Calculated properties

| crystal | symmetry | case | method | remark | result |
|---|---|---|---|---|---|
| Pb2SeTe | Pmn21 | (110) surface, 12.6 Å film | SevenNet-l3i5 (machine-learned potential) | - | surface energy σ 0.2 J/m2 |
| hexagonal lanthanum scandate (11-20) | P-6m2 | film 14.8 angstroms in thickness | HISS | - | CBM depth below vacuum 3.9 eV |
| tetragonal Ca4GeTe5 | I4 | - | PBEsol | doubtful | CBM effective mass 0.39 m_0 |
| orthorhombic Fe3InSnPb | Amm2 | - | r2SCAN+rVV10 | doubtful: it includes the strain energy of another functional's geometry | mixing energy relative to Fe3InSn2 and Fe3InPb2 in the P6/mmm structure 9.212 meV per atom |
| trigonal V2W (10-10) | P-3m1 | film 14.7 angstroms in thickness | PBEsol | - | theoretical bandgap 0.0 eV |
| tetragonal SrCd2Ge2 | I4/mmm | - | r2SCAN | - | formation energy from the elements -0.4 eV atom⁻¹ |
| trigonal MgMnTeO6 | P312 | V_O[0] center, 27-atom cell, chemical potentials of the pure elements | r2SCAN+rVV10 | not the ground state | formation energy E_f 3.3 eV |
| orthorhombic Y2Cu2Ga (110) | Cmmm | film 3.9 angstroms in thickness | r2SCAN | - | surface energy σ 1.4 J/m2 |
| orthorhombic RbBaBr3 | Pmmn | Ca_Rb center, 1 out of 6 | HSE06 | - | unit cell dimension a 4.988 Å; unit cell dimension b 7.983 Å; c-axis lattice parameter 10.10 Å; doped-site bond distance d_avg, averaged over the 2 nearest neighbours 2.877 Å; change in cell volume per atom -2.594 % |
| MgCdZnTe3 | - | (010)-cut slab, thickness ≈ 9 Å, indices referred to the ordered cell, Se substituted for the outermost Te | r2SCAN | - | theoretical bandgap 2.1 eV |
| trigonal In3Ga3Se5Te | P3m1 | In_Ga[0] center (site 1 of 3), 48-atom cell, chemical potentials of the pure elements | GAM | doubtful: it includes the strain energy of another functional's geometry | formation energy E_f 0.7 eV |
| LaCoIn5 | P4/mmm | Pd substituting for Co, 1 in 4 | PBEsol | - | energy of substitution -1.3 eV |
| orthorhombic Ca3MgO4 | Cmmm | Ga_Mg center, 1 out of 4 | r2SCAN | - | total magnetization of the cell 1 Bohr magnetons; maximum site-projected spin moment 0.203 Bohr magnetons |
| FeCu2Al4 | R-3m | (10-11) surface, 10.5 Å film | PBEsol | - | vacuum work function 4.1 eV |
| Cr2FeGaN | P4/mmm | neutral Fe-on-Ga antisite, 30-atom cell, from the pure elements | PBEsol | doubtful | formation energy E_f 0.6 eV |
| hexagonal Sr3Ca2Sb3 | P63/mcm | V_Sb[0] center, 32-atom host supercell | PBEsol | - | near-Fermi-level density of states (DOS, window half-width ≈ 0.4 eV) 0.455 states/eV per atom |
| Ag3Cu2Al2 | R3m | - | r2SCAN | - | near-Fermi-level density of states (DOS, window half-width ≈ 0.4 eV) 0.275 states/eV per atom |
| tetragonal SrMnSb2 (100) | P4/nmm | film 8.7 angstroms in thickness | HSE06 | not the ground state | near-Fermi-level density of states (DOS, window half-width ≈ 0.2 eV) 0.258 states/eV per atom; spin polarisation of the electronic states near the Fermi level 66.18 %; maximum site-projected spin moment 3.975 Bohr magnetons |
| Pt3S2Se2Te2 | C2/m | (001) surface, 17.4 Å film | PBEsol | - | surface energy σ 0.8 J/m2 |
| tetragonal NiPt5Al2 | I4/mmm | - | PET-OMat-S (machine-learned potential) | - | compression modulus 207 GPa |
| LaYO3 | R-3 | (10-11) surface, 9.8 Å film | PBEsol | - | surface energy σ 1.3 J/m2 |
| tetragonal MnGaSi (110) | I4/mmm | film 8.3 angstroms in thickness | HSE06 | - | magnetic moment 1.0 μ_B/atom |
| hexagonal NbPtGe | P-6m2 | - | PBEsol | - | atomic volume 16 A^3/atom |
| tin selenide | - | Sb_Sn center in a sheet, 1 out of 18 | r2SCAN | doubtful: the cells may differ in a second way, such as a distortion that only some of them made, so their differences needn't come from the stated change | ionization potential 3.6 eV |